ordered Mg0.2Zn0.8S0.8Se0.2 in R3m, #160 / r2SCAN meta-GGA / volume: 20.8 Å³ per atom
Ti2RuRh in Fm-3m / SCAN / density of states within about 0.2 eV of the Fermi level: 0.878 states/eV per atom / mean Fermi velocity: 3.318 10⁵ m/s
B4P3Sb in P3m1, #156, uniaxial strain ε = +1% along [1-100] / HSE06 hybrid DFT / computed smallest direct gap: 1.796 eV
rutile TiO2 in P42/mnm / LDA (VWN) / computed band gap: 1.79 eV; vs experiment: band gap = 3.0 eV (rutile, bulk)
ordered Hf1.5Ti0.5CGe in P3m1, #156 / PET-OMat-S (machine-learned potential) / elastic constant C44: 113.1 GPa / Poisson's ratio (Hill average): 0.239 / longitudinal speed of sound in a polycrystal: 5.205 km/s / transverse speed of sound in a polycrystal: 3.048 km/s / elastic Debye temperature: 404.4 K
ordered Mg0.5Cd0.5HfO3 in Amm2, #38 / DFT-LDA (remark: doubtful: it includes the strain energy of another functional's geometry) / formation energy: -3.02 eV per atom
Nb4CN in Cmmm, on the lattice of Hf4CN / AM05 / density of states within about 0.2 eV of the Fermi level: 0.742 states/eV per atom
CdHg2S3 in I-4m2, #119 / PET-OMAD-S (machine-learned potential) / bulk modulus: 59 GPa
La6Cu3Ni in Amm2, #38, uniaxial strain ε = +0.5% along [010] / PET-OMAD-S (machine-learned potential) / lowest optical phonon at the zone centre (negative if imaginary): -33.36 cm⁻¹
SrSiAs2 in I-42d, #122 / PET-MAD-S 1.6+D3(BJ) (machine-learned potential) (remark: without LO-TO splitting) / highest zone-center phonon: 416 cm⁻¹
AuSnSb in P3m1, #156, under 1.5 GPa / r2SCAN meta-GGA / volume: 24.3 Å³ per atom
Y2PdZnO6 in R-3, #148 / r2SCAN meta-GGA / elastic constant C13: 73.56 GPa / elastic constant C33: 118.1 GPa / elastic constant C44: 37.91 GPa / Poisson's ratio (Hill average): 0.339 / longitudinal speed of sound in a polycrystal: 5.351 km/s / transverse speed of sound in a polycrystal: 2.640 km/s
La2PtGe in Amm2, #38 / HSE06 hybrid DFT (remark: without LO-TO splitting) / highest zone-center phonon: 149 cm⁻¹
Zr5Hg in P4/mmm, #123 / DFT (PBEsol) / density of states within about 0.2 eV of the Fermi level: 1.083 states/eV per atom / shear modulus (Hill average): 36.04 GPa / Young's modulus (Hill average): 96.71 GPa / elastic constant C11: 156.7 GPa / elastic constant C12: 55.68 GPa / elastic constant C13: 88.71 GPa
BaTiNb2O8 in P-3m1, #164, +3% axial strain along [11-20] at fixed cross-section / r2SCAN meta-GGA / energy relative to the unstrained cell: 6.525 meV/atom / uniaxial stress, positive in tension: 4.098 GPa
SnZn3Se3Te in R3m, #160 / PET-MAD-S 1.6 (machine-learned potential) / lowest optical phonon at the zone centre (negative if imaginary): -42.35 cm⁻¹